Crystal & Space group & Case & Theory & Remark & Result & measured \\
\hline
SrGaBi & Pnma & - & PBEsol+D3(BJ) & - & density of states within about 0.4 eV of the Fermi energy 0.212 states/eV per atom & - \\
theta-Al2Cu & I4/mcm & Mg substituting for Cu, 25% Mg & HSEsol & - & density of states within about 0.4 eV of the Fermi energy 0.266 states/eV per atom & - \\
FePtNi2 & I4/mmm & - & DFT-r2SCAN & - & density of states within about 0.4 eV of the Fermi energy 0.604 states/eV per atom; spin polarization near the Fermi level -61.19 %; largest single-site spin moment (m_max) 3.365 μB & - \\
Sc2GeN & R-3m & neutral scandium vacancy, 28-atom cell & DFT-PBEsol & - & density of states within about 0.4 eV of the Fermi energy 0.332 states/eV per atom & - \\
V11Ir & C2/m & neutral vanadium vacancy (site 2 of 5), 24-atom cell & DFT-PBEsol & doubtful: it relaxed to a cell whose proportions differ from the given one's by over 8% & density of states within about 0.4 eV of the Fermi energy 1.286 states/eV per atom & - \\
Sc2Pt9Zn & P4/mmm & neutral platinum vacancy (site 2 of 4), 24-atom cell & MVS & - & density of states within about 0.4 eV of the Fermi energy 0.603 states/eV per atom & - \\
Sc4IrAg3 & R-3m & neutral Sc vacancy (next to 5 Ag, 3 Ir and 6 Sc), 32-atom cell & DFT-PBEsol & - & density of states within about 0.4 eV of the Fermi energy 0.737 states/eV per atom & - \\
La2Rh3CuGa4 & P-4m2 & - & r²SCAN+SOC & - & density of states within about 0.4 eV of the Fermi energy 0.681 states/eV per atom & - \\
Ba2As & I4/mmm & lead substitutional on arsenic, 1 in 10 & DFT-HSE06 & - & density of states within about 0.4 eV of the Fermi energy 0.385 states/eV per atom & - \\
Ca2Pt4SnSi3 & P-4m2 & neutral Si vacancy (4-fold site), 30-atom cell & DFT-PBEsol & - & density of states within about 0.4 eV of the Fermi energy 0.447 states/eV per atom & - \\
hexagonal GaTe & P63/mmc & Na substituting for Te, 1 in 16 & rVV10 & - & density of states within about 0.4 eV of the Fermi energy 0.143 states/eV per atom & - \\
Mn2Al & I4/mmm & Re substituting for Mn, 1 in 18 & DFT (LDA) & - & density of states within about 0.4 eV of the Fermi energy 0.838 states/eV per atom & - \\
UPS & P4/nmm & - & DFT-PBEsol & - & density of states within about 0.4 eV of the Fermi energy 1.578 states/eV per atom; spin polarization near the Fermi level 59.04 %; largest single-site spin moment (m_max) 1.619 μB & ordered moment 1.6 μB (ZrSiS type, for U) \\
SrRhIrGe2 & I-4m2 & - & rev-vdW-DF2 & - & density of states within about 0.4 eV of the Fermi energy 0.310 states/eV per atom & - \\
Ca2Cu3Ga & P63/mmc & - & HISS & - & density of states within about 0.4 eV of the Fermi energy 0.319 states/eV per atom & - \\
Sc5SiSe4 & I4/m & - & SCAN & - & density of states within about 0.4 eV of the Fermi energy 0.460 states/eV per atom & - \\
MnFe6Co7 & P2/m & Ag substituting for Fe (site 1 of 3), 16.7% Ag & DFT-PBEsol & - & density of states within about 0.4 eV of the Fermi energy 1.006 states/eV per atom; spin polarization near the Fermi level -40.93 %; total spin magnetic moment of the cell 27.55 μB; largest single-site spin moment (m_max) 2.626 μB & - \\
MgLaSc2Pd4 & R-3m & titanium substitutional on scandium, 1 in 8 & r²SCAN+SOC & - & density of states within about 0.4 eV of the Fermi energy 0.634 states/eV per atom & - \\
Ti2WCo3Al3 & Amm2 & - & DFT-HSE06 & - & density of states within about 0.4 eV of the Fermi energy 0.448 states/eV per atom & - \\
Li8TaO6 & R-3 & sulfur substitutional on oxygen, 4.17% S & DFT-HSE06 & doubtful: the cell isn't fully relaxed & density of states within about 0.4 eV of the Fermi energy 0.077 states/eV per atom & - \\
Sc4AsP2S & Cmmm & - & rMS-RPBEl & - & density of states within about 0.4 eV of the Fermi energy 0.235 states/eV per atom & - \\
BaPd2Al & R-3m & - & r²SCAN+rVV10 & - & density of states within about 0.4 eV of the Fermi energy 0.451 states/eV per atom & - \\
NbWTe4 & P-3m1 & - & rVV10 & - & density of states within about 0.4 eV of the Fermi energy 0.501 states/eV per atom & - \\
Co2FeAl & Fm-3m & vanadium substitutional on aluminum, 12.5% V & DFT-PBEsol & - & density of states within about 0.4 eV of the Fermi energy 0.582 states/eV per atom; spin polarization near the Fermi level -20.11 %; total spin magnetic moment of the cell 40.83 μB; largest single-site spin moment (m_max) 2.795 μB & - \\